According to r2SCAN, rhombohedral Lu₂Sr₃O₆ (space group R-3c) has a ρ of 6.96 g/cc, a decomposition energy (negative if stable) of 88 meV atom⁻¹ and a cohesive energy of the solid of 6.13 eV/atom.
At the PBEsol level, hexagonal CuTbSi (space group P6₃/mmc) shows a ρ of 7.66 g/cc and a density of states at the Fermi level of 0.41 per eV per atom.